{"formula": "Cu2VO3(AsO4)", "sg": "Cm, no. 8", "xc": "r²SCAN", "electron density of states mass [m_e]": 8.4, "effective density of conduction states at 300 K [per cm³]": 6.1e+20, "distance to the next conduction band of its spin [eV]": 0.12, "hole mass [m_e]": 5.0, "hole density of states mass [m_e]": 8.0, "effective density of valence states at 300 K [per cm³]": 5.6e+20}
{"formula": "HoPdGe", "sg": "Pmmn", "xc": "r²SCAN", "energy of formation [eV/atom]": -1.07}
{"formula": "Zr3Sn4Sb2", "sg": "C2, no. 5", "xc": "r²SCAN", "field gradient Vzz (Sb) [×10²¹ V/m²]": -14.9, "field gradient's asymmetry (Sb)": 0.98, "quadrupole coupling size (Sb) [MHz]": 196, "highest NQR line (Sb) [MHz]": 51.9}
{"formula": "EuRh2P2", "sg": "I4/mmm, no. 139", "xc": "r²SCAN", "field gradient Vzz (P) [×10²¹ V/m²]": 5.19, "field gradient's asymmetry (P)": 0.00}
{"formula": "Sr3Fe2O5", "sg": "Immm, no. 71", "xc": "r²SCAN+U", "elastic constant (C44) [GPa]": 98.0, "elastic constant (C55) [GPa]": 45.0, "elastic constant (C66) [GPa]": 49.0}
{"formula": "brackebuschite (Pb2MnV2O8(OH))", "xc": "r²SCAN+U", "electron mass (along b) [m_e]": 1.9, "electron mass (at 10° from the normal to the ab plane) [m_e]": 12, "electron mass (at 10° from a) [m_e]": 31}
{"formula": "TiTa2Ru3", "sg": "P4/mmm, no. 123", "xc": "r²SCAN", "interband ε2 (0.5 eV)": 51, "interband ε2 (0.75 eV)": 39, "interband ε2 (1 eV)": 27, "interband ε2 (1.25 eV)": 17, "interband ε2 (1.5 eV)": 16, "interband ε2 (2 eV)": 21}
{"formula": "CaCuSb", "sg": "P63/mmc, no. 194", "xc": "r²SCAN", "shear modulus [GPa]": 39.0, "Young's modulus [GPa]": 95.5, "Poisson ratio": 0.23, "density [g/cm³]": 5.34, "hydrostatic bulk modulus [GPa]": 53.4, "universal anisotropy index": 0.59}